When the electron-attachment-induced cleavage of vapor-phase PtOF into neutral PtF and the atomic oxygen anion is calculated with PBE0-D3(BJ)//ωB97X-D3(BJ) (remark: not checked against measurements; a ground state's spin is unsure), the thermodynamic threshold energy at 0 K is 3.02 eV. When Ti(NH)I2* → TiI2* + NH* on N/Ti-terminated TiN(100) is calculated with r2SCAN+rVV10//rev-vdW-DF2 (remark: the same calculation in rev-vdW-DF2 missed its lab check; the saddle has no imaginary mode on a rigid slab), the reaction barrier measured from the adsorbed reactant is 2.52 eV. When tetrakis(dimethylamido)hafnium adsorbed on a full inhibitor layer of aniline (bound by aniline + OH* → C6H6N* + H2O; 2.3 per nm²), less one molecule per cell, on hydroxylated m-ZrO2(-111), bridging OH coverage 4.5 nm⁻² (1.33 nm² cell) is calculated with ωB97M-V//r2SCAN+rVV10 (remark: not checked against measurements), the molecular adsorption energy (negative if bound) is -1.27 eV. When a Zn atom (bonded to 4 O; 3.32 Å from the defect) at an O vacancy (charge +2; the missing O was bonded to 2 In and 2 Zn; nearest metals Zn at 1.9 Å, Zn at 2.3 Å, In at 2.3 Å, In at 3.0 Å and Zn at 3.3 Å) in a-InGaZnO4 (low density, 4.75 g/cc) is calculated with LAK on r2SCAN geometries (remark: such values missed their lab check; a learned potential made the glass; the structure isn't a minimum in HSE06; includes a lasting rearrangement of the glass), the ⁶⁷Zn quadrupolar coupling constant C_Q is 47.7 MHz. When the EI fragmentation pathway NO + e⁻ → N⁺ + O + 2e⁻ (gas phase) is calculated with ωB97M-V//ωB97X-D3(BJ) (remark: not checked against measurements), the thermodynamic threshold energy at 0 K is 21.09 eV. When a C atom (in C2H5S; bonded to 2 H, C and S) of reacted EtSH (split into C2H5S (on Al) and H (on N)) on bare AlN (10-10) substrate (coverage 1.08 per nm²) is calculated with r2SCAN on r2SCAN+rVV10 geometries (remark: other products may be lower), the Bader charge on C in the ground state is -0.09 e, the Bader atomic charge q(C) in the core-hole final state, hole charge counted is -1.06 e and the Bader electrons gained by the adsorbate upon core-hole creation (overestimates the charge transfer) is 0.19. We ran LAK + Boltzmann transport with a constant relaxation time on In2PtCa (Cmcm, no. 63) (r2SCAN structure, axes a < c < b) (remark: the same calculation in r2SCAN missed its lab check on Hall coefficients for a constant mean free path) and found that its low-field Hall coefficient R_0 for H ∥ a at T = 295 K is 0.092 ×10⁻¹⁰ m³/C, its ordinary Hall coefficient R_0 at 295 K in a weak field parallel to b (negative for electron-like carriers) is 2.16 ×10⁻¹⁰ m³/C, its low-field ordinary R_H (295 K, H ∥ c) is -0.257 ×10⁻¹⁰ m³/C and its orientation-averaged normal Hall coefficient at 295 K (low field, negative for n-type conduction) is 0.665 ×10⁻¹⁰ m³/C. When an F atom (bonded to Si of the surface; accepting an H bond from F) of reacted XeF2 (split into Xe (with no bond to the surface), F (on Si) and HF (with H from the slab, with no bond to the surface)) on Si(111), with one H on each top Si atom (coverage 0.87 per nm²) is calculated with PBEsol ΔSCF on r2SCAN+rVV10 geometries (remark: not checked against measurements; other products may be lower), the F 1s binding energy shift relative to F bonded to Xe in gas-phase XeF2 is -0.82 eV. When the etch step (*N)2(*NH)Si(OH) + HF(g) + HF(g) → (*N)2SiF(OH)···*NH2 + HF(g) (HF adding across the Si-N back bond (to *NH), with a second HF as the proton's relay) on β-Si3N4(0001) with 6.0 OH and 6.0 NH per nm² (1.50 nm² cell) is calculated with r2SCAN+rVV10 (remark: this method missed its lab check on barriers; a higher saddle may lie on the way; the surface is metastable, as it has a lower form), the activation energy from the adsorbed state is 0.93 eV, the ΔE‡ measured from the separated reactants is -0.35 eV, the activation barrier in the backward direction from an intermediate is 0.67 eV and the overall E_a (max. rise from any state to a later one, incl. desorption) is 1.63 eV. We ran rev-vdW-DF2 on Al–Me-amd bond scission in Al(Me-amd)I2* to AlI2* + Me-amd* on the Al/Co-terminated CoAl(110) slab (Me-amd: N,N'-dimethylacetamidinate) (remark: this method missed its lab check; close to its periodic image, so may depend on the cell's size; only an estimate, as no saddle converged; further bonds break past the saddle) and found that its apparent activation energy relative to the gas-phase reactant is -0.87 eV. We ran LAK on r2SCAN geometries on a Zn atom (bonded to 4 O at 1.94 to 2.02 Å) (the higher in coupling of 2 such) in non-crystalline In–Ga–Zn oxide with [In]:[Ga]:[Zn] = 1:1:2 (defect-free, quenched sample 1) (remark: such values missed their lab check; a learned potential made the glass) and found that its ⁶⁷Zn quadrupolar coupling constant C_Q is 22.6 MHz. We ran r2SCAN-D4/SMD//B3LYP-D4 on the aqueous-phase reaction of F⁻ with Ge(SiH3)(OH)2-H (SiGe cluster model) that breaks the Ge-H bond (3 further explicit waters, etchant at 1 mol/L, associative path) (remark: this method missed its lab check) and found that its relative Gibbs energy of the pre-reactive complex (25 °C, separated reactants as zero) is 15.8 kJ mol⁻¹, its G(TS1) − G(separated reactants) for Ge–F formation at 25 °C is 39.0 kJ mol⁻¹, its Gibbs energy change from the separated reactants to the first intermediate (adduct) at 25 °C is 31.6 kJ mol⁻¹, its relative Gibbs energy ΔG of INT2 (bond cleaved, incoming group bound to the central atom, 25 °C, separated reactants as zero) is 112.5 kJ mol⁻¹ and its G_rel of the product complex (25 °C, reference: infinitely separated reactants) is -3.7 kJ mol⁻¹.